Calculated properties

Q: What does PBE0-D3(BJ)/SMD//B3LYP-D4 with no outer waters give for the reaction [Cu(H<sub>2</sub>O)<sub>6</sub>]²⁺ + C<sub>4</sub>H<sub>13</sub>N<sub>3</sub> ⇌ [Cu(C<sub>4</sub>H<sub>13</sub>N<sub>3</sub>)(H<sub>2</sub>O)<sub>2</sub>]²⁺ + 4 H<sub>2</sub>O in aqueous solution (ligand, in any protonation state: diethylenetriamine) (remark: the same calculation in ωB97M-V/SMD missed its lab check; the method's mean absolute error on like measurements is 8.8 log units)?
A: The log10 of the association constant at 25 °C is 31.7.

Q: What does transition-state theory on r²SCAN+rVV10 give for the reaction AsH3(g) → AsH2* + H* (dissociative adsorption; AsH2 goes to the Ge atom and H to the Si atom) at the two atoms of one dimer (bare Si and bare Ge) on clean Si<sub>0.5</sub>Ge<sub>0.5</sub>(001)-(2×1) surface of a layer commensurate with the silicon lattice (−2.0% in-plane strain) (2.36 nm² cell) (remark: this method missed its lab check on barriers; a higher saddle may lie on the way; one random arrangement of the alloy; the adsorbed state is at another site)?
A: The log10 of the rate constant in s⁻¹ from the adsorbed state at 400 °C is 4.9, the log10 of the rate constant in s⁻¹ from the adsorbed state at 600 °C is 6.8, the log10 of the rate constant in s⁻¹ from the adsorbed state at 800 °C is 8.0 and the log10 of the rate constant in s⁻¹ from the adsorbed state at 1000 °C is 8.9.

Task: estimate the harmonic transition-state theory on optB88-vdW//rev-vdW-DF2 result for CH<sub>3</sub>* → CH<sub>2</sub>* + H* on Al/Ni-terminated NiAl(110) (remark: the same calculation in rev-vdW-DF2 missed its lab check on barriers).
Answer: log10 of the forward rate constant in s⁻¹ at 200 °C 4.6, log10 of the forward rate constant in s⁻¹ at 300 °C 6.1, log10 of the forward rate constant in s⁻¹ at 400 °C 7.2 and log10 of the reverse rate constant in s⁻¹ at 300 °C, per site at unit coverages 8.6

Task: estimate the DFT-r2SCAN result for one hydrogen atom introduced into the amorphous W<sub>2</sub>N structure (in one cell, at the highest saddle of the easiest endless path, with nearby atoms W 1.77, W 1.83, W 1.86 Å away, without zero-point energy) (remark: not checked against measurements; the glass itself settled at a site, which makes this unsure; for H in metallic glasses such barriers are mostly above the measured ones; a learned potential made the glass).
Answer: activation barrier for diffusion 1.54 eV

Q: What does r²SCAN-D4//ωB97X-D3(BJ) give for the gas-phase dissociation SiHMe2Cl → SiMe2Cl + H (remark: not checked against measurements)?
A: The dissociation energy at 0 K is 3.76 eV.

Q: What does r²SCAN+rVV10 give for Gd-substituted polar orthorhombic Hf<sub>0.5</sub>Zr<sub>0.5</sub>O<sub>2</sub> with Gd on 6.25% of cation sites and 1.56% of the O sites vacant to compensate it ((111) film at -2% biaxial strain, one quasi-random Hf15Zr15Gd2O63 cell, uniform polarization reversal with oxygen crossing the cation planes, through Pbcm) (remark: this method missed its lab check; real films switch at far lower fields)?
A: The intrinsic coercive field for forward switching, from the steepest slope of the energy path is 15.4 MV/cm and the intrinsic coercive field from max. dE/dP along the path, backward switching is 14.4 MV/cm.

Q: What does ωB97X-D3(BJ) give for the pre-reaction complex of the gas-phase addition MoOCl<sub>4</sub> + N<sub>2</sub>H<sub>4</sub> → Mo(NH<sub>2</sub>NH)(OH)Cl<sub>4</sub> (singlet)?
A: The H–N distance (bond broken in the reaction) is 1.02 Å, the Mayer bond order for the hydrogen–nitrogen bond that undergoes cleavage in the reaction is 0.95, the molybdenum–nitrogen distance for the bond that the reaction forms is 2.42 Å, the Mayer bond index of the Mo-N bond that the reaction creates is 0.42, the hydrogen–oxygen distance for the bond that the reaction forms is 4.48 Å and the Mayer bond index of the H-O bond that the reaction creates is 0.00.

Task: estimate the r²SCAN on HSE06 geometries result for Al on Zr's site in monoclinic ZrO2 (P21/c) (charge 0, spin 1/2, about C1 symmetry, nucleus: Al with 6 O at 1.86 to 2.11 Å, part of the defect, 2.11 Å from the atom with the most spin) (remark: a lower, rearranged state exists; the isotropic part lacks core polarization).
Answer: isotropic ²⁷Al HFCC -15.7 MHz and ²⁷Al dipolar hyperfine coupling b (A<sub>∥</sub> = a<sub>iso</sub> + 2b) 0.70 MHz

Q: What does RPBE give for an unsaturated Si bond (backing atoms Ge, Ge, Si) in the vicinity of the boundary between HfO<sub>2</sub>/SiO<sub>2</sub> and Si<sub>0.75</sub>Ge<sub>0.25</sub>(001) constrained to the Si in-plane lattice parameter (0.6 Å into the Si0.75Ge0.25 from interface 4, the lower (001) face of Si0.75Ge0.25 against SiO2, total charge 0, reaction: Si-H + HF → Si-F + H2) (remark: one path at one site in one model; the products have a lower arrangement; not checked against measurements)?
A: The energy of the final configuration relative to an isolated uncharged passivated centre and one HF molecule in vacuum is 0.30 eV.

Q: What does transition-state theory on r²SCAN+rVV10 give for the reaction Ru(tmm)(CO)3 → Ru(tmm)(CO)2* + CO (Ru(tmm)(CO)3 = tricarbonyl(trimethylenemethane)ruthenium) at a full inhibitor layer of bis(dimethylamino)dimethylsilane (bound by SiMe2(NMe2)2 + H* → SiC4H12N* + C2H7N; 1.7 per nm²), less one molecule per cell, on amorphous HfO<sub>2</sub> surface bearing 6.7 OH groups per nm² (1.19 nm² cell, gas at 10 Pa) (remark: not checked against measurements; a spectator ligand has slipped on or left its metal; one patch of a glass that a learned potential made; with estimated vibrations)?
A: The log₁₀ of the net reaction rate per surface site (s⁻¹) at 150 °C, side reactions ignored is -10.2, the log₁₀ of the net reaction rate per surface site (s⁻¹) at 250 °C, side reactions ignored is -8.2 and the log₁₀ of the net reaction rate per surface site (s⁻¹) at 350 °C, side reactions ignored is -6.9.

Task: estimate the RPBE//rev-vdW-DF2 result for an adlayer of CH3C on Ni/Si-terminated NiSi(010) (axes b < a < c) (1.16 nm² cell) (remark: not checked against measurements; the surface itself rearranges; at best metastable in rev-vdW-DF2).
Answer: ΔE<sub>f</sub> per adsorbate at 9.5 nm^-2 vs. CH<sub>4</sub>(g) and H<sub>2</sub>(g), mean 3.11 eV

Task: estimate the HSE06+D3(BJ)//r²SCAN+rVV10 result for a 2-atom Au cluster on bare β-Si3N4(0001) (lowest form found, unreacted with the surface) (remark: the same calculation in r2SCAN+rVV10 missed its lab check; the surface is metastable, as it has a lower form; the flat form isn't level).
Answer: energy released per atom when isolated adatoms aggregate into the cluster (positive if exothermic) 0.54 eV, adatom detachment energy (one atom, final state an isolated adatom) 1.08 eV and E<sub>b</sub>/n relative to isolated gas-phase atoms (positive = bound) 3.04 eV

Q: What does rev-vdW-DF2 give for the reaction IrH(PF3)2* → Ir(PF3)2* + H* on Ir(111) (remark: this method missed its lab check)?
A: The activation energy from the adsorbed reactant is 0.15 eV.

Q: What does ωB97X-D3(BJ) give for the gas-phase reaction RuO4 + HOSiH2OSiH2OH → RuO3(OSiH2OSiH2OH)(OH) (second reactant: a molecular model of a pair of neighbouring silanols; surface modeled: silica)?
A: The Hirshfeld stockholder charge of the first reactant's ruthenium atom is 1.07 e, the H-O distance (shorter reacting bond in the second reactant) is 0.96 Å, the H-O Mayer bond order (shorter reacting bond in the second reactant) is 0.94, the H-O distance (longer reacting bond in the second reactant) is 0.97 Å and the H-O Mayer bond order (longer reacting bond in the second reactant) is 0.93.

Q: What does LAK on r²SCAN geometries give for an O atom (bonded to 2 In and 2 Zn; 3.34 Å from the defect) at interstitial H (charge +1; as a hydroxyl; nearest metals Zn at 2.3 Å, Zn at 2.4 Å, Zn at 2.4 Å, In at 2.5 Å and Ga at 3.0 Å) in amorphous 4:2:3 indium-gallium-zinc oxide (remark: such values missed their lab check; a learned potential made the glass; the sign means little, as η is near 1)?
A: The C_Q (e²qQ/h) of ¹⁷O is -2.56 MHz.

Task: estimate the DFT-r2SCAN result for interstitial O in amorphous In-Ga-Zn oxide (In:Ga:Zn = 2:1:2) (at a site where it rests at charge 0 as a peroxide ion, with O bonded to Zn at 2.00 Å, In at 2.14 Å, and O bonded to Zn at 1.93 Å, In at 2.27 Å, Fermi level at the conduction band minimum, against ½O2) (remark: a learned potential made the glass; not checked against measurements, and a related check on crystals missed; one site in one model).
Answer: charged-state formation energy (q = 0) 0.52 eV and charged-state formation energy (q = -2) 0.08 eV

Task: estimate the ωB97M-V//ωB97X-D3(BJ) result for the gas-phase dissociation HfCl3(Me-amd)⁻ → HfCl2(Me-amd)⁻ + Cl (Me-amd: N,N'-dimethylacetamidinato) (remark: not checked against measurements).
Answer: ΔE of dissociation at 0 K 5.17 eV

Q: What does LC-ωPBE-D3(BJ)/SMD//B3LYP-D4 give for the cleavage of the Si–O bond by aqueous H<sub>2</sub>F<sub>3</sub>⁻ in the Si(OH)<sub>3</sub>-OSiH<sub>3</sub> cluster model of SiO<sub>2</sub> (3 further explicit waters, etchant at 1 mol/L, associative path) (remark: this method missed its lab check)?
A: The free energy of activation ΔG<sub>act</sub> (25 °C, max. rise from reactants or any prior minimum) is 55.8 kJ mol⁻¹ and the log10 of the pseudo-first-order Eyring rate constant per bond in s⁻¹ at 25 °C and 1 mol/L etchant is 3.0.

Q: What does RPBE on rescaled r²SCAN geometries give for a free-standing (111) slab, 1.91 nm thick, of gold (Au) (Fm-3m) (8 atomic layers) (remark: not checked against measurements)?
A: The energy ΔE above the bulk crystalline phase (T = 0 K) is 0.061 eV per atom and the excess energy normalized by the nominal surface area at 0 K is 0.51 J m-2.

Q: What does optB88-vdW//rev-vdW-DF2 give for O<sub>2</sub> adsorbed on the Rh(111) surface with 1.3 preadsorbed acetylacetonate ligands per nm² (1.57 nm² cell, acac: acetylacetonate) (remark: the same calculation in rev-vdW-DF2 missed its lab check on clean surfaces)?
A: The ΔE<sub>ads</sub> (negative for stable adsorption) is -1.82 eV.

Task: estimate the DFT-r2SCAN result for an O atom (bonded to 1 In and 2 Ga; 3.57 Å from the defect) at an O vacancy holding one H (charge +1; as H on metal; the missing O was bonded to 2 In and 2 Ga; nearest metals Ga at 1.8 Å, Ga at 2.2 Å, In at 2.3 Å, In at 2.7 Å and Ga at 3.5 Å) in amorphous In-Ga oxide (In:Ga = 1:2) (remark: such values missed their lab check; a learned potential made the glass; includes a lasting rearrangement of the glass).
Answer: C_Q (e²qQ/h) of ¹⁷O 5.13 MHz and quadrupole asymmetry parameter η 0.28

Q: What does HSE06 on r²SCAN+rVV10 geometries give for a stack of α-In2Se3-type Ga2Se3 (fourfold side up), α-In2Se3-type Ga2Se3 (fourfold side down) and α-In2Se3-type Ga2Se3 (fourfold side down) (bottom to top) in AcBbA BcCaB CaAbC stacking (sites lettered from the bottom, anions in capitals) (remark: not checked against measurements)?
A: The fraction of the CBM state localized on layer 2 from the bottom is 47 % and the fraction of the CBM state localized on layer 3 from the bottom is 2 %.

Q: What does r²SCAN+rVV10 give for the etch step (*O)3Si(OCH3) + HF(g) + H2O(g) → (*O)2SiF(OCH3) + *OH + H2O(g) (HF breaking the Si-O back bond, with H2O as the proton's relay) on OH-terminated SiO<sub>2</sub>(101) (α-cristobalite, single silanols, 4.9 OH nm⁻²) (1.63 nm² cell)?
A: The Δμ per cell along the outward normal (final minus initial surface, any gaseous product removed) is 0.16 e Å.

Q: What does DFT-r2SCAN give for a Ga atom (bonded to 4 O and 1 H; to 4 O without the defect; 1.75 Å from the defect) at an O vacancy holding one H (charge -1; as H on metal; the missing O was bonded to 1 In, 2 Ga and 1 Zn; nearest metals Ga at 1.8 Å, In at 2.0 Å, In at 2.2 Å, Zn at 2.5 Å and In at 3.2 Å) in amorphous 1:2:1 indium-gallium-zinc oxide (remark: such values missed their lab check; a learned potential made the glass; the structure isn't a minimum in HSE06; metals trap two of the electrons, and in HSE06 such forms are almost never as stable as charge +1)?
A: The ⁷¹Ga quadrupole coupling C_Q (eQV_zz/h) is 11.6 MHz and the quadrupole asymmetry parameter η is 0.57.